The Ti interstitial in m-HfO2 (charge state 0) was studied in DFT (r2SCAN) (remark: such values missed their lab check; the ground state's spin is unsure), where its oxygen 1s initial-state chemical shift in binding energy, referenced to the perfect lattice and averaged over the 2 atoms in the lower-valued of 2 distinct sets lying 2.1 Å from the centre of the defect equals 0.42 eV, its O 1s BE(defective) − BE(pristine), initial state only, 2-atom mean for the higher-valued of 2 kinds of site at 2.1 Å from the defect centre equals 0.50 eV, its initial-state O 1s BE shift vs. pristine bulk (one atom, 2.5 Å from defect center) equals 0.32 eV, its initial-state O 1s BE shift vs. pristine bulk (one atom, 2.6 Å from defect center) equals 0.22 eV, its oxygen 1s initial-state core-level shift (CLS) in binding energy with respect to the pristine crystal, for the one atom with the lower value among 2 inequivalent types 3.2 Å from the center of the defect equals -0.14 eV and its O 1s BE shift vs. defect-free bulk in the initial-state approximation (single atom 3.2 Å from the defect centre, higher-valued of 2 environments at this distance) equals -0.05 eV.